DFT results

Crystal, System, Theory, Lowest Γ-point phonon frequency excluding acoustic modes (imaginary reported as negative) [1/cm]
ThCr2Si2-type LaCo₂P₂, at 4 gigapascals, PBEsol, 129.9